First-principles data

Compound  Symmetry  System  Theory  Remark  Result
InGa$_2$Se$_3$  C2/m  in the InGa$_2$Te$_3$ lattice  r2SCAN+D3(BJ)  -  mean distance to the nearest neighbour 2.540 Å; mean distance from the Se site to its 3 nearest neighbours 2.606 Å
Ga$_2$BPAs$_2$  Imm2  -  r²SCAN  -  hole mass (harmonic mean over directions) 0.190 m_e
Li$_3$PuO$_4$  I4/mmm  -  TM  -  net magnetic moment 0.38 μB/atom
KAlHfTiO$_6$  F$\bar{4}$3m  -  PBEsol  -  volume 12.4 Å³/atom
Na$_2$LiNiH$_6$  Fm$\bar{3}$m  -  LDA  -  density of states within about 0.2 eV of the Fermi level 0.250 states/eV per atom
ZrPt$_2$Cu  I4/mmm  -  SevenNet-0 (machine-learned potential)  -  formation energy -0.80 eV/atom
CaAuGa  Pnma  -  PBEsol  -  density of states within about 0.4 eV of the Fermi level 0.483 states/eV per atom
VCo$_5$Al$_2$  R$\bar{3}$m  -  r2SCAN+rVV10  doubtful: it includes the strain energy of another functional's geometry  formation energy -0.32 eV/atom
BaSrAu$_2$Sn  C2  Imm2 atomic arrangement with 100% mixed pairs  PBEsol  -  density of states within about 0.4 eV of the Fermi level 0.408 states/eV per atom
Mn4FeNi3  Pmmm  +2% uniaxial strain along [010], other dimensions held  PBEsol  -  mean distance to the nearest neighbour 2.458 Å; shortest distance from Ni to its first shell of neighbours 2.466 Å; longest distance from Ni to its first shell of neighbours 2.909 Å
KCdCrBr6  P312  +0.5% biaxial strain in the (0001) plane  r²SCAN  -  net magnetic moment 0.33 μB/atom
BaAu$_2$  Cmmm  -  PBEsol  -  bulk modulus 53 GPa